First-principles data

Compound  Symmetry  Method  Nearest neighbours (Au–Au) [Å]  Nearest neighbours (Au–In) [Å]  Nearest neighbours (Li–Au) [Å]
LiAu6In  P-6m2  r²SCAN  2.85  2.90  2.90